We ran rev-vdW-DF2 on arsenic at the tellurium position (As$_{\mathrm{Te}}$) in orthorhombic SnHfS$_2$Te$_2$ [Imma] (1/8 substitution) and found that its D(E) averaged from about 0.4 eV below to about 0.4 eV above E$_F$ is 0.371 states/eV per atom. We ran r²SCAN on the (110) tetragonal ZnCoTi$_2$ surface [P4/mmm] (8.5-Å-thick slab) and found that its work function is 4.29 eV. When orthorhombic InAu$_3$Cu$_5$ [Imm2] is calculated with r²SCAN, the atomic volume is 14.7 Å³/atom. We ran PBEsol on bismuth at the antimony position (Bi$_{\mathrm{Sb}}$) in tetragonal Pt$_9$Y$_2$Sb [P4/mmm] (1/4 substitution) and found that its ΔE$_{sub}$ is 0.71 eV. We ran B3PW91 on arsenic at the selenium position (As$_{\mathrm{Se}}$) in hexagonal CuKSe [P6$_3$/mmc] (1/8 substitution) and found that its calculated energy gap between occupied and unoccupied states is 0.000 eV. We ran PBEsol+DMFT on the (111) cubic Rh$_6$Mn$_2$B surface [Fm-3m] (8.9-Å-thick slab) and found that its largest lasting magnetic moment of any d shell in the paramagnetic regime is 4.158 μ_B and its largest instantaneous d-shell magnetic moment is 4.235 μ_B. When a neutral iridium-on-magnesium antisite (Ir$_{\mathrm{Mg}}$) in trigonal ZnCuIrY$_3$Mg$_3$ [P3] (27 atoms per supercell) is calculated with PBEsol, the D(E) averaged from about 0.4 eV below to about 0.4 eV above E$_F$ is 0.732 states/eV per atom. We ran PBEsol on the (11-20) trigonal CdCrO$_6$I surface [P312] (10.2-Å-thick slab) (remark: not the ground state) and found that its D(E) averaged from about 0.2 eV below to about 0.2 eV above E$_F$ is 0.242 states/eV per atom and its degree of spin polarisation around E$_F$ is 38.94 %. When a freestanding sheet of rhombohedral Sc$_2$CF$_2$ [R-3m] (3 monolayers) is calculated with HSE06+D3, the calculated VBM–CBM gap is 1.91 eV. We ran rVV10 on nickel at the palladium position (Ni$_{\mathrm{Pd}}$) in 1T-palladium diselenide (1/9 substitution) and found that its D(E) averaged from about 0.4 eV below to about 0.4 eV above E$_F$ is 0.444 states/eV per atom. When hexagonal Zr$_6$SiSb$_2$ [P-62m] is calculated with HSE06 (remark: doubtful: it includes the strain energy of another functional's geometry), the formation energy from the elements is -0.87 eV/atom. We ran B3LYP on a neutral missing sulfur atom (v$_{\mathrm{S}}$) (site 4 of 8) in rhombohedral ordered Hg$_{0.25}$Zn$_{0.75}$S [R3m] (48 atoms per supercell) and found that its calculated max. energy gap near E$_F$ is 1.667 eV and its calculated energy gap between occupied and unoccupied states is 1.667 eV. When a neutral Au vacancy (12-fold site) in Mg8Au3Bi2 [Cmmm] (26-atom cell, from the pure elements) is calculated with HSE06 (remark: doubtful: it includes the strain energy of another functional's geometry), the energy of formation is 1.02 eV. We ran LDA on a freestanding sheet of monoclinic SnZrS$_4$ [C2/c] (2 monolayers) and found that its calculated VBM–CBM gap is 0.86 eV. When ruthenium at the iridium position (Ru$_{\mathrm{Ir}}$) (site 2 of 2) in tetragonal Ir$_3$MoZr$_4$ [I4/mmm] (1/12 substitution) is calculated with PET-OMat-S (machine-learned potential), the ΔE$_{sub}$ is 0.43 eV. We ran r2SCAN+SOC on the (110) tetragonal Rh$_8$Ti surface [I4/mmm] (5.7-Å-thick slab) and found that its D(E) averaged from about 0.2 eV below to about 0.2 eV above E$_F$ is 1.372 states/eV per atom. When tetragonal Sn$_6$Fe$_4$Mg [I-42m] is calculated with optB88-vdW (remark: doubtful: it includes the strain energy of another functional's geometry), the formation energy from the elements is 0.13 eV/atom. We ran PBEsol on Mn substituting for Co in LaCoIn5 [P4/mmm] (1 in 4) and found that its ΔE$_{sub}$ is 0.62 eV. We ran PBEsol on copper at the platinum position (Cu$_{\mathrm{Pt}}$) in hexagonal PtY$_2$Si$_3$ [P6/mmm] (1/4 substitution) and found that its D(E) averaged from about 0.4 eV below to about 0.4 eV above E$_F$ is 0.344 states/eV per atom. We ran r²SCAN on the (110) tetragonal Al$_4$Co$_5$Fe surface [P4/mmm] (8.0-Å-thick slab) (remark: doubtful) and found that its surface energy σ is 2.40 J/m2. When a neutral missing cobalt atom (v$_{\mathrm{Co}}$) in hexagonal CoFrBr$_3$ [P6$_3$/mmc] (30 atoms per supercell) is calculated with PBEsol (remark: doubtful: the moment doesn't fit the electron count, so bands are partly filled on this k-mesh), the D(E) averaged from about 0.4 eV below to about 0.4 eV above E$_F$ is 0.822 states/eV per atom, the degree of spin polarisation around E$_F$ is -47.43 %, the total magnetization of the cell is 16.55 μ_B and the maximum spin magnetic moment on a single atom is 2.517 μ_B. We ran PBEsol on a neutral missing sulfur atom (v$_{\mathrm{S}}$) (site 3 of 3) in monoclinic Y$_8$P$_3$S$_4$ [C2/m] (30 atoms per supercell) and found that its D(E) averaged from about 0.4 eV below to about 0.4 eV above E$_F$ is 0.412 states/eV per atom. We ran r²SCAN on a neutral missing selenium atom (v$_{\mathrm{Se}}$) (site 2 of 4) in trigonal ZnCd$_2$SSe$_2$ [P3m1] (36-atom supercell, referenced to the pure elements) and found that its energy of formation is 2.71 eV. We ran revTPSS on hexagonal AlRuTa$_8$C$_6$ [P-6m2] and found that its formation energy from the elements is -0.64 eV/atom. When zinc at the platinum position (Zn$_{\mathrm{Pt}}$) (next to 6 Te) in monoclinic Pt$_2$Te$_3$ [C2/m] (1/12 substitution) is calculated with r²SCAN, the ΔE$_{sub}$ is 1.05 eV. When the (110) tetragonal MoTa$_2$ surface [I4/mmm] (9.1-Å-thick slab) is calculated with rMS-RPBEl, the D(E) averaged from about 0.2 eV below to about 0.2 eV above E$_F$ is 0.838 states/eV per atom. When nitrogen at the oxygen position (N$_{\mathrm{O}}$) in trigonal Al$_3$La$_9$O$_2$ [P-3m1] (1/4 substitution) is calculated with r2SCAN+D3(BJ)-ATM, the ΔE$_{sub}$ is 2.67 eV. We ran HSE06 on the (100) monoclinic AgRbO$_2$ surface [C2/c] (9.8-Å-thick slab) and found that its mean nearest-neighbour distance is 2.197 Å, its film thickness t from the outermost nuclear positions is 8.923 Å and its minimum atomic pair distance r$_{min}$ is 1.976 Å. When the (010) orthorhombic Cu$_5$IrZr$_6$ surface [Cmmm] (6.8-Å-thick slab) is calculated with HSE06, the calculated VBM–CBM gap is 0.00 eV. We ran HSE06 on the (311) β-wolfram surface (5.9-Å-thick slab) and found that its calculated VBM–CBM gap is 0.00 eV. When bulk W (β, Pm-3n) is measured, the band gap is 0 eV (a metal, no gap). When double perovskite DyBa$_2$SbO$_6$ is calculated with TM, the D(E) averaged from about 0.4 eV below to about 0.4 eV above E$_F$ is 0.405 states/eV per atom, the degree of spin polarisation around E$_F$ is -100 % and the maximum spin magnetic moment on a single atom is 4.759 μ_B. When the (100) surface of LaRuPdSi2 [I-4m2] (6.2 Å film) is calculated with PET-MAD-S 1.6 (machine-learned potential), the surface energy σ is 1.70 J/m2.